Within r²SCAN, Hf2Zr6C7 (space group P4332) is found to have a computed band gap of 0.00 eV. When BeS (F-43m) is measured, the band gap is 5.5 eV. Within HSE, BeS (space group Cc) is found to have a computed band gap of 3.33 eV.